Cr$_3$C$_2$ [#63]
functional: DFT (r2SCAN)
maximum ρλ over the transport axes: 71.6 ×10⁻¹⁶ Ω m²

Li$_2$CmMo$_4$PoO$_{16}$ [#81]
functional: DFT (r2SCAN)
principal component of the electric field gradient at the lithium site: -0.014 ×10²¹ V/m²
asymmetry parameter η of the Li EFG tensor: 0.48
Li quadrupolar coupling constant C$_Q$ (absolute value): 0.013 MHz
highest NQR transition frequency for Li: 0.007 MHz
principal component of the electric field gradient at the polonium site: 28.6 ×10²¹ V/m²
asymmetry parameter η of the Po EFG tensor: 0.21